cubic Co (cobalt) [Fm-3m] ([111] tensile deformation with full transverse and shear relaxation) was studied in DFT (PBEsol), where its relative change in volume ΔV/V_0 under 1% tensile strain equals 0.6 %, its relative change in volume ΔV/V_0 under 2.5% tensile strain equals 1.5 %, its relative change in volume ΔV/V_0 under 5% tensile strain equals 3.1 %, its relative change in volume ΔV/V_0 under 7.5% tensile strain equals 4.8 % and its relative change in volume ΔV/V_0 under 10% tensile strain equals 6.5 %. Within PBEsol on r²SCAN geometries, dissolved Ir in Nb4N3 [I4/mmm] (rich limits set by the pure elements or spontaneous vacancies, ignoring other compounds) (remark: not checked against measurements) is found to have an equilibrium E_a for interstitial diffusion from the ground-state site, Nb-rich of 4.89 eV and an equilibrium E_a for interstitial diffusion from the ground-state site, N-rich of 6.93 eV. Within ωB97M-V/C-PCM//B3LYP-D4, the aqueous Si-Si cleavage reaction between HF and the Si(OH)3-Si(SiH3)3 cluster model of silicon (1 M etchant, 3 more waters treated explicitly, associative channel) (remark: this method missed its lab check) is found to have a Gibbs free energy of activation ΔG‡ at 25 °C for the greatest climb from the reactants or any previously reached minimum of 62.9 kJ/mol and a log₁₀(k_TST/s⁻¹) per bond (25 °C, [etchant] = 1 M) of 1.8. Within DD-RSH-CAM, a Se_N center in monoclinic Al7InN8 [Cm] (ordered alloy, Wyckoff position 2a, coordinated by 4 Al at an average distance of 1.94 Å) is found to have a d_min(Se–Al), q = +1 of 2.33 Å and an off-center displacement of Se (charge state +1) of 0.12 Å. The reaction Si-O-H* + SiCl4 → Si-O-SiCl3* + HCl (next cycle's ligand exchange; following O-H* + SiCl4 → O-SiCl3* + HCl and then O-SiCl3* + H2O → O-SiCl2(OH)* + HCl and then O-SiCl2(OH)* + H2O → O-SiCl(OH)2* + HCl and then O-SiCl(OH)2* + H2O → O-Si(OH)3* + HCl; the grafted Si is bonded to one O of the surface) on α-cristobalite SiO2(101) with 4.9 single silanols per nm² (1.63 nm² cell) was studied in transition-state theory on HSE06-D3(BJ)//r²SCAN+rVV10 (remark: r2SCAN+rVV10 missed its lab check on barriers; a higher saddle may lie on the way), where its log10 of the first-order rate constant in s⁻¹ for barrier crossing from the adsorbed state at 300 °C equals 4.6 and its log10 of the first-order rate constant in s⁻¹ for barrier crossing from the adsorbed state at 400 °C equals 5.6. Within rev-vdW-DF2, decomposition of adsorbed CCHCHC(O)CCHCHC to adsorbed CCHCHCCO and adsorbed CHCHC on the Pt(111) surface (remark: not checked against measurements) is found to have a ΔE_rxn (species adsorbed separately) of -0.23 eV. Within binary-encounter-Bethe (BEB) theory on G0W0 levels//ωB97X-D3(BJ), gaseous Ru(acac)(cod) (name: (acetylacetonato)(1,5-cyclooctadiene)ruthenium) (remark: not checked against measurements) is found to have a Maxwellian-averaged ionization rate coefficient at an electron temperature of 2 eV of 2.2e-15 m³/s, a Maxwellian-averaged ionization rate coefficient at an electron temperature of 3 eV of 1.4e-14 m³/s, a Maxwellian-averaged ionization rate coefficient at an electron temperature of 5 eV of 7.4e-14 m³/s and a Maxwellian-averaged ionization rate coefficient at an electron temperature of 10 eV of 3.4e-13 m³/s. Within rev-vdW-DF2, CH3O* on Rh(100) (A = 1.16 nm²) (remark: a forced packing, past saturation) is found to have an adlayer formation energy per adsorbate at 11.2 nm⁻², from CH4(g), H2O(g) and H2(g) of 1.42 eV. Within DFT (r2SCAN), an O atom (neighbours Zn at 1.86 Å (which has 4 O), Ga at 1.86 Å (5 O), Ga at 1.88 Å (3 O); 3.26 Å from the defect) at an O vacancy holding one H (charge 0; as H on metal; the missing O was bonded to 2 Ga and 1 Zn; nearest metals Ga at 1.8 Å, Ga at 1.9 Å, Zn at 2.1 Å, Zn at 3.5 Å and In at 3.7 Å) in a-In–Ga–Zn–O with cation ratio In:Ga:Zn = 1:4:1 (remark: not checked against measurements; a learned potential made the glass; it may ionize in a larger cell; this form is never the stable one in HSE06) is found to have an isotropic component of the ¹⁷O hyperfine tensor of -75.6 MHz, a principal ¹⁷O hyperfine coupling constant of smallest magnitude of -64.9 MHz, a ¹⁷O hyperfine coupling A_yy (intermediate-magnitude principal value) of -65.1 MHz and a principal ¹⁷O hyperfine coupling constant of largest magnitude of -96.8 MHz. A Ga atom (with a share of the trapped electrons; neighbours O at 1.89, 2.00 and 2.04 Å; nearest metal Ga at 2.83 Å; 1.51 Å from the defect) at an O vacancy (charge 0; the missing O was bonded to 4 Ga; nearest metals Ga at 1.5 Å, Ga at 2.0 Å, Ga at 2.3 Å, Ga at 2.4 Å and Ga at 3.3 Å) in amorphous In-Ga oxide (In:Ga = 1:5) was studied in r²SCAN ΔSCF (remark: not checked against measurements; a learned potential made the glass), where its Ga 2p chemical shift in binding energy, referenced to the average of all Ga sites in the defect-free film equals -0.77 eV. Within DFT (r2SCAN), zinc blende AlN with Li on 16.7% of the cation sites and Ta on 16.7% of the cation sites (stress-free, one quasi-random Al32Li8Ta8N48 cell) (remark: not checked against measurements) is found to have an energy relative to the wurtzite phase of 42.1 meV per formula unit. Within hybrid DFT (HSE06), a C atom (bonded to 3 Si at 1.77 to 1.79 Å; 2.2 Å from the defect's centre; 0.7 Å into the 4H-SiC from the interface) at a Si vacancy with added 2 H (charge -2; 2.2 Å into the 4H-SiC from the interface) in a stack of SiO2 on a 4H-SiC(11-20) substrate (remark: one small model of the interface) is found to have an IAO atomic charge of carbon in the electronic ground state of -1.29 e. Within a mean-field microkinetic model on rev-vdW-DF2 (worse than guessing on published processes), AB-type thermal ALD of W on W(110) (A = WCl6, B = 1,3-cyclohexadiene) (doses: 10 Pa for 2 s then 100 Pa for 10 s, with 5 s purges, chd: 1,3-cyclohexadiene) (remark: this model missed its lab check; no growth of W; that may be false, as this functional puts deposition too far uphill) is found to have a net growth per cycle (GPC) of W at 300 °C of 0.00 atoms/nm² and a net growth per cycle (GPC) of W at 400 °C of 0.00 atoms/nm². Within hybrid DFT (HSE06), N on O's site in bixbyite In2O3 [Ia-3] (charge +2, spin 1/2, about C1 symmetry, nucleus: In with 5 O at 2.09 to 2.21 Å and 1 N at 2.32 Å, 2.32 Å from the atom with the most spin) is found to have a C_Q(¹¹⁵In) of 266 MHz, a quadrupolar asymmetry parameter η_Q of 0.31, a spin-up minus spin-down electron count in the atom's Voronoi cell of 0.010 electrons, a PAW-sphere s spin population of the atom of -0.009 electrons, a p-projected spin magnetization within the atom's PAW sphere of -0.006 electrons and a d-projected spin magnetization within the atom's PAW sphere of 0.016 electrons. One Cl2 molecule in methyl-terminated OSG (SiCOH) with Me/Si = 1.0 (Si22C22O33H66 cell) (at the transition state in the bottleneck of one simulation cell, centered 1.09 Å from the nearest atom of the unperturbed glass, shortest contact Cl···H 2.66 Å) was studied in r²SCAN+rVV10 (remark: the glass is a bond-switching model; for the intact gas, which may also react with the glass; a lower path may be missing), where its net molecular charge (Bader) equals 0.01 e, its molecular bond length equals 1.970 Å, its max. glass-atom displacement equals 2.15 Å and its glass-network distortion energy ΔE_dist equals 1.13 eV. Within DFT (r2SCAN), a threefold-coordinated Ga atom with one dangling bond and three As neighbours, near the interface between Al2O3 and In0.5Ga0.5As(110) (1.2 Å into the In0.5Ga0.5As from interface 1, the upper (110) face of In0.5Ga0.5As against Al2O3, total charge 0, reaction: Ga• + H2 → Ga-H + H) (remark: one path at one site in one model; the released atom ends up bonded, not free; only H's modes are counted; not checked against measurements) is found to have a ΔZPE of the forward barrier for H of -0.117 eV, a zero-point energy of the transition state minus that of the reactant state, with deuterium of -0.083 eV, a ΔZPE of the reverse barrier with hydrogen of -0.126 eV, a zero-point correction to the reverse barrier with deuterium of -0.089 eV, a ΔZPE of reaction for H of 0.008 eV and a ZPE correction to the reaction energy (D) of 0.006 eV. Within HSE06 on r²SCAN geometries, a Ga atom (bonded to 5 O; 3.40 Å from the defect) at an O vacancy (charge +2; the missing O was bonded to 2 In, 1 Ga and 1 Zn; nearest metals In at 2.3 Å, Zn at 2.3 Å, In at 2.9 Å, Ga at 2.9 Å and Ga at 3.4 Å) in a-In–Ga–Zn–O with cation ratio In:Ga:Zn = 2:3:1 (remark: such values missed their lab check; a learned potential made the glass) is found to have a ⁷¹Ga quadrupolar coupling constant C_Q of -12.8 MHz. The reaction SiH3CH3(g) → SiH3* + CH3* (dissociative adsorption) at the two atoms of the upper terrace's last dimer (bare Si and bare Si) on otherwise H-covered Si(001)-2×1 with rebonded SB steps (4.73 nm² cell) was studied in HSE06-D3(BJ)//r²SCAN+rVV10 with a ωB97M-V cluster correction (remark: r2SCAN+rVV10 missed its lab check on barriers; a bare dimer is flat rather than buckled in some state), where its forward reaction barrier from the adsorbed state equals 1.35 eV, its TS energy vs. separated reactants equals 0.93 eV, its reverse activation energy equals 3.31 eV and its overall energy barrier (largest rise from any state to a later one) equals 1.35 eV. A suspended (110)-oriented film, 1.13 nm in thickness, of cubic CoSi2 (cobalt disilicide) [Fm-3m] (6 layers of atoms, upper face decorated with ordered hydrogen adatoms (5 nm⁻²), J ∥ [001], T = 300 K) was studied in RPBE on rescaled r²SCAN geometries (remark: not checked against measurements), where its ballistic conductance divided by width (G_b/W) equals 5.52 G₀/nm, its ballistic conductance per unit cross-sectional area equals 0.374 ×10¹⁵ S/m², its ratio of ballistic conductance per cross-sectional area to that of the bulk equals 0.476, its conductivity relative to bulk at the same constant relaxation time equals 0.197 and its ballistic conductance relative to the clean film along the same crystal direction equals 1.02. Within DFT (r2SCAN), Ti on the Al site at the coincidence interface between NiAl(110) and Si-terminated 3C-SiC(111) (solute coverage 1 atom per 1.16 nm², 10:14 coincidence cell, 10.9° rotation, SiC strained 1.4% and -0.6%) (remark: this method missed its lab check; an idealized interface, with no sites tried inside the SiC) is found to have a Rice-Wang change in work of separation per solute atom, solute on the NiAl fracture surface (negative if embrittling) of 0.25 eV and a change in Griffith work of interfacial separation due to the solute, per unit area, solute on the NiAl free surface after cleavage of 0.03 J m-2. Within DLPNO-CCSD(T)/CBS//B3LYP-D4 plus ωB97M-V/SMD solvation, OH⁻-induced Si–Si cleavage of SiH2F-SiH3 in water (cluster model for Si) (1 M etchant, 3 more waters treated explicitly, associative channel) (remark: this method missed its lab check; the change with temperature is unreliable; rough, as its top isn't a saddle) is found to have a log₁₀(k_TST/s⁻¹) per bond (80 °C, [etchant] = 1 M) of 6.5. Li_i migration in hexagonal V2AlC (vanadium aluminum carbide) [P6_3/mmc] was studied in DFT (r2SCAN) (remark: a structure wasn't relaxed in its final electronic state), where its Li magnetic moment in the lowest-energy configuration equals 0 Bohr magnetons, its relaxation volume in the lowest-energy state equals 9.2 Å3, its d_min(Li-Al) in the lowest-energy configuration equals 2.09 Å and its d_min(Li-V) in the lowest-energy configuration equals 2.69 Å. Within DFT (PBEsol), the band of the skeletal bend at C bonded to Mo and O (mixed with the skeletal bend at Mo bonded to five C and four Cu; the highest in wavenumber of 3 such; 3 modes per cell) at the reacting site after the step Mo(CO)6 → Mo(CO)5* + CO* on Cu(111) (clean) (simulation cell of 0.9 nm²) (remark: not checked against measurements; the product may have lower forms) is found to have an IR intensity per cell from the dynamic dipole normal to the surface of 56 km/mol. A surface Zr atom (bonded to 6 O; 1.3 Å below the adsorbate-free surface's top heavy atom) beside intact adsorbed GaMe3 on (-111)-oriented monoclinic ZrO2 after surface hydroxylation (4.5 × 10¹⁴ OH/cm² in bridging sites) (coverage 0.75 × 10¹⁴ cm⁻²) was studied in HSE06 ΔSCF on r²SCAN+rVV10 geometries (remark: its lab check passed, but had no case like this; a bond of the surface opens; less sure, as electrons probably drifted into a level that the hole pulls down; less sure for a transition metal in a compound), where its Zr 3d5/2 chemical shift referenced to the substrate's own Zr 3d5/2 line equals 0.41 eV. the elementary step BH3* + F* ⟶ BH2* + HF* on F-precovered Ir(211) at 12.8 F per nm² (A = 1.09 nm²) was studied in RPBE//rev-vdW-DF2 (remark: the layer rearranges into a higher form than its reference, and a lower one may exist; it binds differently on the clean surface; the clean surface's value is doubtful), where its transition-state destabilization relative to the clean surface, both energies referenced to the gas (positive = less stable) equals 2.65 eV. An In atom (neighbours O at 2.06, 2.06, 2.07 and 2.07 Å; nearest metal Zn at 3.03 Å; 2.27 Å from the defect) at an O vacancy (charge +1; the missing O was bonded to 2 In and 2 Zn; nearest metals Zn at 2.1 Å, In at 2.1 Å, Zn at 2.2 Å, In at 2.3 Å and Ga at 3.7 Å) in a-In–Ga–Zn–O with cation ratio In:Ga:Zn = 5:1:6 was studied in LAK on r²SCAN geometries (remark: a learned potential made the glass; the structure isn't a minimum in HSE06; it may ionize in a larger cell; this form is never the stable one in HSE06), where its integrated s spin density within the atom's PAW sphere equals 0.008 electrons, its p-projected spin density integrated over the atomic PAW sphere equals 0.001 electrons and its local d spin magnetization in the PAW sphere equals 0.004 electrons. an isolated slab with 6 metal-atom layers built from bulk P42/nmc ZrO2 in the (101) orientation (clean film indexed on a 3.6 × 3.6 × 5.2 Å cell, 1 Hf_Zr per 45 Å² surface supercell, dopants at the slab centre) was studied in r²SCAN on r²SCAN+rVV10 geometries (remark: not checked against measurements), where its solution energy (taking up monoclinic HfO2 and giving off monoclinic ZrO2) equals 0.069 eV per Hf and its size of the change in the vacuum-level discontinuity caused by doping equals 0.00 eV. Within G0W0@ωB97X-D3(BJ)//ωB97X-D3(BJ), gaseous Ge(OH)(Me-amd) (name: (N,N'-dimethylacetamidinato)(hydroxo)germanium) (remark: not checked against measurements) is found to have an E_B of occupied level 18 (numbered from the HOMO, degenerate levels grouped) of 21.5 eV, an E_B of occupied level 19 (numbered from the HOMO, degenerate levels grouped) of 23.4 eV, an E_B of occupied level 20 (numbered from the HOMO, degenerate levels grouped) of 24.2 eV, an E_B of occupied level 21 (numbered from the HOMO, degenerate levels grouped) of 26.8 eV, an E_B of occupied level 22 (numbered from the HOMO, degenerate levels grouped) of 29.4 eV and an E_B of occupied level 23 (numbered from the HOMO, degenerate levels grouped) of 29.7 eV. Within rev-vdW-DF2, the reaction 13 Al(CH3CH(CH2)CH3)3(g) + 2 IrF6(g) → Ir2Al9(s) + 4 AlF3(g) + 39 CH3C(CH2)CH3(g) + 39/2 H2(g) (remark: this method missed its lab check, putting depositions too far uphill) is found to have an E_elec(products) − E_elec(reactants) of -5.59 eV, a ΔG at 200 °C with each gas at 1 bar of -44.72 eV, a ΔG at 300 °C with each gas at 1 bar of -51.68 eV and a ΔG at 400 °C with each gas at 1 bar of -58.66 eV. Pca2₁ ZrO2 with 6.25% Lu on cation sites, compensated by vacancies on 1.56% of O sites ((001)-oriented film at -2% biaxial strain, single Zr30Lu2O63 special quasirandom structure, lowest unconstrained polarization-switching path found for 32 formula units) was studied in HSE06 on r²SCAN+rVV10 geometries (remark: not checked against measurements), where its energy barrier for polarization reversal equals 24.7 meV per formula unit. Within rev-vdW-DF2//r²SCAN+rVV10, the reaction Pd* + 2 Cl* + 2 HI(g) → Pd vacancy + PdI2(g) + 2 HCl(g) at a top Pd atom (originally bonded to 4 Cl) on (110) face of alpha-PdCl2 (cell area 1.55 nm²) (remark: r2SCAN+rVV10 missed its lab check on which materials etch; another spin state is close in energy) is found to have an overall reaction energy per removed atom of 3.33 eV. An Au_Al center in 2H-aluminum nitride (charge -1, spin 1/2, about C3v symmetry, nucleus: N with 4 Al at 1.91 Å, 3.05 Å from the atom with the most spin) was studied in DD-PBE0 on HSE06 geometries, where its isotropic hyperfine parameter A_iso of ¹⁴N equals 10.0 MHz, its ¹⁴N dipolar HFCC A_dip (A∥ = A_iso + 2A_dip) equals 1.96 MHz, its quadrupolar coupling constant C_Q for nitrogen-14 equals 0.21 MHz and its spin-up minus spin-down electron count in the atom's Voronoi cell equals 0.040 electrons.